DFT results

| Crystal | System | Method | Remark | log10 of the reactive sticking coefficient at 300 °C, neglecting site blocking by the layer |
|---|---|---|---|---|
| reaction Rh(acac)3* → Rh(acac)2* + acac* on Rh(111) precovered with 2.5 CH3 per nm² | 1.57 nm² cell, acac: acetylacetonate | harmonic transition-state theory on r2SCAN+rVV10//rev-vdW-DF2 | the same calculation in rev-vdW-DF2 missed its lab check on clean surfaces' barriers; the layer rearranges into a higher form than its reference, and a lower one may exist; the search may have missed a lower arrangement of the layer; any barrier to entering the layer is left out; DFT didn't follow the whole path; the saddle is mainly another motion than the bond's breaking; the slab's lower magnetic state isn't used; may be too fast, as any rise to the separated fragments isn't counted | 0.0 |